According to binary-encounter-Bethe (BEB) theory on G0W0 levels//ωB97X-D3(BJ), gaseous GeMe3Cl (name: chlorotrimethylgermane) (remark: this method missed its lab check) has a maximum total electron ionization cross section σ_max of 16.7 Å². At the binary-encounter-Bethe (BEB) theory on Hartree-Fock orbitals with an ωB97M-V threshold level, gaseous SiFClI (name: chlorofluoroiodosilyl radical) (remark: this method missed its lab check) shows a maximum total electron ionization cross section σ_max of 11.3 Å². At the binary-encounter-Bethe (BEB) theory on G0W0 levels//ωB97X-D3(BJ) level, gaseous Mo(NtBu)(NH2) (name: amido(tert-butylimido)molybdenum) (remark: not checked against measurements) shows a maximum total electron ionization cross section σ_max of 23.5 Å² and an electron energy at which the ionization cross section peaks of 70 eV. At the binary-encounter-Bethe (BEB) theory on G0W0 levels//ωB97X-D3(BJ) level, gaseous PdS (name: palladium monosulfide) (remark: not checked against measurements) shows a maximum total electron ionization cross section σ_max of 10.9 Å² and an electron energy at which the ionization cross section peaks of 70 eV. According to binary-encounter-Bethe (BEB) theory on Hartree-Fock orbitals with an ωB97M-V threshold, gaseous ZnO (name: zinc monoxide) (remark: this method missed its lab check; spin-contaminated) has a maximum total electron ionization cross section σ_max of 4.35 Å². According to binary-encounter-Bethe (BEB) theory on Hartree-Fock orbitals with an ωB97M-V threshold, gaseous SnMeCl (name: chloro(methyl)tin) (remark: this method missed its lab check) has a maximum total electron ionization cross section σ_max of 10.6 Å². At the binary-encounter-Bethe (BEB) theory on Hartree-Fock orbitals with an ωB97M-V threshold level, gaseous SnMeI2 (name: diiodo(methyl)tin) (remark: this method missed its lab check) shows a maximum total electron ionization cross section σ_max of 17.4 Å². At the binary-encounter-Bethe (BEB) theory on G0W0 levels//ωB97X-D3(BJ) level, gaseous ZrF2(OH)2 (name: difluorodihydroxozirconium) (remark: not checked against measurements) shows a maximum total electron ionization cross section σ_max of 10.4 Å² and an electron energy at which the ionization cross section peaks of 100 eV. At the binary-encounter-Bethe (BEB) theory on G0W0 levels//ωB97X-D3(BJ) level, gaseous Nb(O)H2 (name: dihydridooxoniobium) (remark: not checked against measurements) shows a maximum total electron ionization cross section σ_max of 7.81 Å² and an electron energy at which the ionization cross section peaks of 72 eV. According to binary-encounter-Bethe (BEB) theory on G0W0 levels//ωB97X-D3(BJ), gaseous WF5(NHMe) (name: pentafluoro(methylamido)tungsten) (remark: not checked against measurements) has a maximum total electron ionization cross section σ_max of 14.9 Å² and an electron energy at which the ionization cross section peaks of 104 eV. At the binary-encounter-Bethe (BEB) theory on Hartree-Fock orbitals with an ωB97M-V threshold level, gaseous SiH2(OMe) (name: dihydrido(methoxo)silicon) (remark: this method missed its lab check) shows a maximum total electron ionization cross section σ_max of 8.08 Å². At the binary-encounter-Bethe (BEB) theory on Hartree-Fock orbitals with an ωB97M-V threshold level, gaseous BuPO3H2 (name: butylphosphonic acid) (remark: this method missed its lab check) shows a maximum total electron ionization cross section σ_max of 17.1 Å². According to binary-encounter-Bethe (BEB) theory on G0W0 levels//ωB97X-D3(BJ), gaseous GeMe3(tBu) (name: (tert-butyl)trimethylgermane) (remark: this method missed its lab check) has a maximum total electron ionization cross section σ_max of 25.6 Å². At the binary-encounter-Bethe (BEB) theory on Hartree-Fock orbitals with an ωB97M-V threshold level, gaseous AlH(nBu) (name: butylhydridoaluminium) (remark: this method missed its lab check) shows a maximum total electron ionization cross section σ_max of 14.7 Å². At the binary-encounter-Bethe (BEB) theory on G0W0 levels//ωB97X-D3(BJ) level, gaseous MoO2(NEtMe) (name: (ethylmethylamido)dioxomolybdenum) (remark: not checked against measurements) shows a maximum total electron ionization cross section σ_max of 18.9 Å² and an electron energy at which the ionization cross section peaks of 80 eV. According to binary-encounter-Bethe (BEB) theory on G0W0 levels//ωB97X-D3(BJ), gaseous Ge(hmds) (name: (bis(trimethylsilyl)amido)germanium) (remark: this method missed its lab check) has a maximum total electron ionization cross section σ_max of 32.8 Å². At the binary-encounter-Bethe (BEB) theory on Hartree-Fock orbitals with an ωB97M-V threshold level, gaseous B(SiH3)3 (name: tris(silyl)borane) (remark: this method missed its lab check) shows a maximum total electron ionization cross section σ_max of 15.4 Å². At the binary-encounter-Bethe (BEB) theory on Hartree-Fock orbitals with an ωB97M-V threshold level, gaseous SiMe2(OSiH3) (name: dimethyl(siloxo)silicon) (remark: this method missed its lab check) shows a maximum total electron ionization cross section σ_max of 14.2 Å². According to binary-encounter-Bethe (BEB) theory on G0W0 levels//ωB97X-D3(BJ), gaseous PH2(OH) (name: hydroxyphosphine) (remark: this method missed its lab check) has a maximum total electron ionization cross section σ_max of 6.29 Å². According to binary-encounter-Bethe (BEB) theory on G0W0 levels//ωB97X-D3(BJ), gaseous GaMe(tBu) (name: (tert-butyl)(methyl)gallium) (remark: this method missed its lab check) has a maximum total electron ionization cross section σ_max of 19.0 Å². According to binary-encounter-Bethe (BEB) theory on G0W0 levels//ωB97X-D3(BJ), gaseous Ti(NMe2)(OH)2 (name: (dimethylamido)dihydroxotitanium) (remark: not checked against measurements) has a maximum total electron ionization cross section σ_max of 17.2 Å² and an electron energy at which the ionization cross section peaks of 80 eV. According to binary-encounter-Bethe (BEB) theory on G0W0 levels//ωB97X-D3(BJ), gaseous C6F14 (name: perfluorohexane) (remark: this method missed its lab check) has a maximum total electron ionization cross section σ_max of 24.2 Å². At the binary-encounter-Bethe (BEB) theory on Hartree-Fock orbitals with an ωB97M-V threshold level, gaseous Si(vinyl) (name: vinylsilicon) (remark: this method missed its lab check) shows a maximum total electron ionization cross section σ_max of 8.99 Å². According to binary-encounter-Bethe (BEB) theory on Hartree-Fock orbitals with an ωB97M-V threshold, gaseous PO(OH)2 (name: dihydroxooxophosphorus) (remark: this method missed its lab check) has a maximum total electron ionization cross section σ_max of 7.16 Å². At the binary-encounter-Bethe (BEB) theory on Hartree-Fock orbitals with an ωB97M-V threshold level, gaseous Si(O)Me (name: methyloxosilicon) (remark: this method missed its lab check) shows a maximum total electron ionization cross section σ_max of 7.27 Å². At the binary-encounter-Bethe (BEB) theory on Hartree-Fock orbitals with an ωB97M-V threshold level, gaseous Mg(allyl) (name: (allyl)magnesium) (remark: this method missed its lab check) shows a maximum total electron ionization cross section σ_max of 11.1 Å². According to binary-encounter-Bethe (BEB) theory on Hartree-Fock orbitals with an ωB97M-V threshold, gaseous AlH2 (name: aluminium dihydride) (remark: this method missed its lab check) has a maximum total electron ionization cross section σ_max of 4.87 Å². At the binary-encounter-Bethe (BEB) theory on G0W0 levels//ωB97X-D3(BJ) level, gaseous TeMe(NHtBu) (name: (tert-butylamido)(methyl)tellurium) (remark: this method missed its lab check) shows a maximum total electron ionization cross section σ_max of 23.5 Å². According to binary-encounter-Bethe (BEB) theory on G0W0 levels//ωB97X-D3(BJ), gaseous AlCl2(NiPr2) (name: dichloro(diisopropylamido)aluminium) (remark: this method missed its lab check) has a maximum total electron ionization cross section σ_max of 29.1 Å². At the binary-encounter-Bethe (BEB) theory on G0W0 levels//ωB97X-D3(BJ) level, gaseous TaCl5(NHMe2) (name: pentachloro(dimethylamine)tantalum) (remark: not checked against measurements) shows a maximum total electron ionization cross section σ_max of 30.4 Å² and an electron energy at which the ionization cross section peaks of 70 eV. According to binary-encounter-Bethe (BEB) theory on G0W0 levels//ωB97X-D3(BJ), gaseous Mg(NEtMe)(OH) (name: (ethylmethylamido)(hydroxo)magnesium) (remark: this method missed its lab check) has a maximum total electron ionization cross section σ_max of 16.6 Å². According to binary-encounter-Bethe (BEB) theory on G0W0 levels//ωB97X-D3(BJ), gaseous AlMe(OH) (name: hydroxo(methyl)aluminium) (remark: this method missed its lab check) has a maximum total electron ionization cross section σ_max of 8.64 Å².